## Fe2CoNi (P4/mmm), -3% biaxial strain in the (110) plane
MACE-MPA-0 (machine-learned potential) results
volume: 11.2 Å³ per atom

## rhombohedral CaCuBr6 (R-3, rhombohedral)
GAM results
density of states within about 0.2 eV of the Fermi level: 1.178 states/eV per atom

## hexagonal CsRbNaAs (P63mc, hexagonal), at 2 gigapascals
DD-r²SCANH results
computed smallest direct gap: 1.461 eV

## trigonal Hf3PtS8 (P-3m1, trigonal)
SCAN0 results
computed band gap: 2.45 eV

## monoclinic C6H14Cl4CoP2 (P21/c, monoclinic)
r²SCAN+D3(BJ) results
volume: 11.3 Å³ per atom

## monoclinic Mg2MoN3 (C2/c, monoclinic)
SOGGA results
density of states within about 0.4 eV of the Fermi level: 0.170 states/eV per atom

## YC (F-43m)
r2SCAN results
computed band gap: 0.00 eV

## ZnSc2CSn (P4/mmm)
r2SCAN results
volume: 17.3 Å³ per atom

## FeRh6Pd (Pmm2)
MACE-MPA-0 (machine-learned potential) results
remark: not the ground state
lowest optical phonon at the zone centre (negative if imaginary): 80.36 cm⁻¹

## RhPt3 (Pm-3m), -1.2% biaxial strain in the (001) plane
r2SCAN results
lowest optical phonon at the zone centre (negative if imaginary): 125.1 cm⁻¹

## tetragonal Na2LiSbTe4 (I-4, tetragonal)
HSE06 results
remark: doubtful: it includes the strain energy of another functional's geometry
formation energy: -0.60 eV per atom

## rhombohedral Ga5N2As3 (R3m, rhombohedral)
PET-OMat-S (machine-learned potential) results
volume: 18.7 Å³ per atom

## monoclinic Y3Sc3C2 (C2/m, monoclinic), C2/m ordered phase, 61% dissimilar pairs
PBEsol results
formation energy: -0.25 eV per atom

## monoclinic ordered Bi2Te1.5S1.5 (Cm, monoclinic)
rev-vdW-DF2 results
volume: 30.8 Å³ per atom

## tetragonal Ta2WFe (P4/mmm, tetragonal), ferromagnetic order
HSE06 results
density of states within about 0.4 eV of the Fermi level: 0.549 states/eV per atom
spin polarisation near the Fermi level: 20.25 %
largest spin moment on one atom: 2.323 μB

## monoclinic FeIr4 (C2/m, monoclinic), (001) plane strained biaxially by -3%
PET-OMat-S (machine-learned potential) results
volume: 13.3 Å³ per atom

## SrCrO2 (P4/mmm), +2% biaxial strain in the (100) plane
vdW-DF2 results
computed band gap: 0.17 eV

## tetragonal CaTaN2 (I41/amd, tetragonal)
PBEsol results
elastic constant C33: 480.3 GPa
elastic constant C44: 82.12 GPa
Poisson's ratio (Hill average): 0.249
longitudinal speed of sound in a polycrystal: 6.543 km/s
transverse speed of sound in a polycrystal: 3.782 km/s
elastic Debye temperature: 551.5 K

## tetragonal Ti3Co2Cu (P4/mmm, tetragonal)
r2SCAN results
density of states within about 0.2 eV of the Fermi level: 1.161 states/eV per atom

## cubic CoAl2 (Fm-3m, cubic)
SCAN results
volume: 14.6 Å³ per atom

## orthorhombic ScIn3AlN5 (Imm2, orthorhombic)
r2SCAN results
formation energy: -0.69 eV per atom

## NiAg4Al5 (P3m1)
PBEsol results
volume: 15.5 Å³ per atom

## tetragonal P3Cl14Br (I4/m, tetragonal)
HSE06 results
computed band gap: 2.82 eV

## 4H-SnS2 (P63mc), -1% uniaxial strain along [11-20]
HSE06+BSE results
median energy of the optical transitions: 5.516 eV

## Zr3AlO (Cmcm), +0.5% biaxial strain in the (001) plane
HSE06 results
computed band gap: 0.00 eV

## In5AlP4As2 (P3m1), +3% biaxial strain in the (11-20) plane
r2SCAN results
volume: 26.8 Å³ per atom

## AuCl3 (P21/c), +1.5% biaxial strain in the (001) plane
revPBE0 results
onset of strong absorption (10 per μm): 3.533 eV
reflectance at 589 nm: 13.50 %
refractive index at 589 nm: 2.162
extinction coefficient at 589 nm: 0.000
refractive index at 193 nm: 1.535
extinction coefficient at 193 nm: 1.248

## α-Bi2SeO5 (Aem2, orthorhombic)
rVV10 results
mean electron effective mass: 0.63 electron masses

## Hg3SeTe2 (I-4m2), at 2 GPa
Stillinger-Weber (force field) results
volume: 30.5 Å³ per atom

## trigonal Cd3Zn5S4Se4 (P3m1, trigonal)
PBEsol results
volume: 22.7 Å³ per atom

## orthorhombic MnPd5Co6 (Cmmm, orthorhombic)
HSE06 results
net magnetic moment: 1.51 μB per atom

## tetragonal SrMgZnSi2 (P42/mmc, tetragonal)
HSE06 results
density of states within about 0.2 eV of the Fermi level: 0.152 states/eV per atom